Calculated properties

SevenNet-0 (machine-learned potential) run on ordered Si0.5Ge0.5 in P3m1, (11-20) slab, 6.0 Å film, hydrogen-capped finished: surface energy relative to the bulk and H2 molecules = 0.118 J/m²
DFT (LDA) run on hexagonal-diamond Ge in P63/mmc, (10-11) slab, 7.7 Å film, hydrogen-capped (remark: doubtful: it includes the strain energy of another functional's geometry) finished: surface energy relative to the bulk and H2 molecules = 0.360 J/m²